Computed values

Pd4Mg3In5 (P-43m) was studied in r2SCAN, where its formation energy from the elements equals -0.5 eV/atom.
Ba2CaSeO6 (Fm-3m) was studied in mBEEF, where its formation energy from the elements equals -2.4 eV/atom.
Within AM05, Cu4Mg2SiGeS8 (Pm) (remark: doubtful: it includes the strain energy of another functional's geometry) is found to have a formation energy from the elements of -0.6 eV/atom.
TlHPbF6 (P1) was studied in PBEsol, where its formation energy from the elements equals -1.8 eV/atom.